## LaRuCrSi2 (I-4m2, tetragonal)
r2SCAN meta-GGA results
volume per atom: 18.0 A^3/atom

## AuPTe2 (Pm, monoclinic)
rev-vdW-DF2 results
D(E) averaged from about 0.2 eV below to about 0.2 eV above E_F: 0.357 states/eV per atom
Fermi velocity averaged over the Fermi surface: 5.819 10⁵ m/s
Hill shear modulus: 13.01 GPa
Young's modulus (Voigt–Reuss–Hill average): 32.83 GPa
ν (Hill average): 0.262